r2SCAN+rVV10 gives ordered GaAs0.5Sb0.5 [R3m] (+4.5% uniaxial strain along [0001], other dimensions held) a density of states within about 0.2 eV of the Fermi energy of 0.023 states/eV per atom.
r²SCAN gives CsMnO2Rb [P2_12_12_1] a largest atomic spin magnetic moment of 4.250 μ_B.
HSE06@PBE gives AlO6Y3 [Cm] (at 4 GPa) a calculated band gap Eg of 5.61 eV.
PET-OMAD-S (machine-learned potential) predicts that Mo2TaTi [P4/mmm] (remark: without LO-TO splitting) has a top zone-centre optical mode of 279 cm-1.
GGA-PBE gives Li2MnNbO4 [Imma] (+1.5% biaxial strain in the (010) plane) a volume of 10.3 A^3/atom.
GGA-PBEsol gives a 2D sheet of ordered MoSe0.5S1.5 (-2.4% uniaxial strain along a shortest lattice vector) (remark: doubtful) a valence band maximum below the vacuum level of 5.52 eV.
GGA-PBE predicts that Se4SnTi [Imma] has a ΔEf of -0.67 eV per atom.
GGA-PBEsol predicts that Y2Ti2O5S2 [I4/mmm] (at 8 GPa) has a lowest Γ-point phonon frequency excluding acoustic modes (imaginary reported as negative) of 74.07 cm-1.
GGA-PBE predicts that ordered CdSn0.5Ge0.5O3 [R3] has a mh* (harmonic average over directions) of 2.063 mₑ.
HSE06@PBE gives Al2InSb3 [P3m1] (at 3 GPa) a calculated band gap Eg of 1.47 eV.
GGA-PBEsol gives C4CrHfNb2 [R3m] a density of states within about 0.2 eV of the Fermi energy of 0.448 states/eV per atom, a spin polarisation in the vicinity of the Fermi level of 23.99 % and a largest atomic spin magnetic moment of 1.440 μ_B.
TPSS gives CoIr3Ni2Si3 [P3m1] (remark: doubtful: it includes the strain energy of another functional's geometry) a ΔEf of -0.18 eV per atom.
r2SCAN+rVV10 gives a 2D sheet of SSeTi (+2.4% uniaxial strain in its plane, at right angles to a shortest lattice vector) a work function φ of 5.60 eV.
GGA-PBE predicts that O10Sn3Ti2 [P4_2/mnm] has a bulk modulus K of 186 GPa.
PBE+D3(BJ) gives TaMo3S8 [P-6m2] (+3% biaxial strain in the (0001) plane, other dimensions held) (remark: doubtful) a total energy per atom referenced to zero strain of 24.24 meV/atom.
GGA-PBE gives N3Nb2Ta [C2/m] (at 10 GPa) a density of states within about 0.4 eV of the Fermi energy of 0.375 states/eV per atom.